Q: What does RPBE give for Ge diffusion along the (10-11)[1-210] symmetric tilt grain boundary in hcp Ru (remark: the same calculation in r2SCAN missed its lab check)?
A: The E_m of the substitutional Ge–Ru vacancy pair along [1-210] is 1.84 eV and the E_m of the substitutional Ge–Ru vacancy pair along [10-1-2] is 2.47 eV.